crystal	symmetry	case	method	remark	E_vac − E_VBM [eV]
BeZn2S3 (0 1 0) surface	Imm2	11.0 Å thick layer	r2SCAN+D3(BJ)-ATM	-	6.2
LiYS2 (1 1 0) surface	I4_1/amd	9.5 Å thick layer	DFT (PBEsol)	-	4.8
Ba2CdZnO2S2 (11-20) surface	P3m1	4.1 Å thick layer	hybrid DFT (HSE06)	-	5.1
TiSiC2 (1 1 0) surface	Pmc2_1	11.4 Å thick layer	TASK	-	4.1
MgCd3ZnTe5	R3m	(11-20) surface, 4.5 Å film	DFT (PBEsol)	-	5.5
CdZn2O3 (1 0 0) surface	I-4m2	8.3 Å thick layer	WC	-	5.3
Hg2Zn3S4Se (0 1 0) surface	Cm	7.9 Å thick layer	vdW-DF-cx	-	5.7
cubic Rb3Bi	Fm-3m	(110) surface, 6.3 Å film	MS-PBEl	-	1.9
SnPtO4	C2/m	free-standing 2D crystal, 2-layer	r2SCAN+D3(BJ)	-	7.7
LaTlI	-	free-standing 2D crystal	BEEF-vdW	-	4.4
AgBi2Se3Cl (0 1 0) surface	P2_1/m	10.2 Å thick layer	DFT (r2SCAN)	-	5.3
CaPb4S5 (0 1 0) surface	Immm	8.8 Å thick layer	HSEsol	-	4.7
La2TaN3O (1 0 0) surface	Immm	4.0 Å thick layer	HISS	-	3.7
CsLiCd3O4 (0 1 0) surface	Cm	3.7 Å thick layer	hybrid DFT (HSE06)	-	4.1
RbCuO2 (1 0 0) surface	Cmcm	7.3 Å thick layer	DFT (PBEsol)	-	3.6
In2GaAlSe6 (0 0 1) surface	C2/c	7.9 Å thick layer	DFT-LDA	-	5.8
SrHF (1 0 0) surface	P4/nmm	14.3 Å thick layer	DFT (r2SCAN)	-	4.1
HfTe5	Cm	free-standing 2D crystal, 2-layer	N12-SX	-	4.7
Sb2SeTe2	C2/m	free-standing 2D crystal, 2-layer	r2SCAN+D3(BJ)	-	5.0
Sr2Ca2SbBiO	I4mm	(100) surface, 9.5 Å film	DFT (PBEsol)	-	2.7
CsAc2F7 (1 0 0) surface	Cmmm	3.9 Å thick layer	DFT (r2SCAN)	-	7.9
W2SnS4Se2	-	neutral Sn antisite on the Se site (Sn_{Se}) (8-fold site) in a sheet, calculated in a cell of 27 atoms	LAK	doubtful	5.3
NaBTiO4 (1 0 0) surface	I-4	12.3 Å thick layer	BLYP	-	4.6
IrSF	-	free-standing 2D crystal	hybrid DFT (HSE06)	doubtful	6.6
Cd2Zn3S5 (1 0 0) surface	C2	17.6 Å thick layer	hybrid DFT (HSE06)	-	6.3
PbFCl-type PbFI	-	free-standing 2D crystal, 2-layer	r2SCAN+rVV10	-	6.7
Pb2RuBiO6 (0 0 1) surface	P2_1/c	16.6 Å thick layer	r2SCAN+rVV10	not the ground state	4.6
K2TiBr4I2 (0 0 1) surface	C2/m	12.5 Å thick layer	rev-vdW-DF2	-	6.1
Tl2CrF6 (11-20) surface	P-3m1	8.7 Å thick layer	HISS	-	8.6
Zn3S2Se (11-20) surface	P3m1	3.9 Å thick layer	DFT (PBEsol)	-	6.0
Li2RaGeSe4	I-42m	(100) surface, 10.5 Å film	hybrid DFT (HSE06)	-	6.3
Sr2Ta2O7 (1 1 0) surface	C2/m	16.7 Å thick layer	vdW-DF3-opt1	-	6.2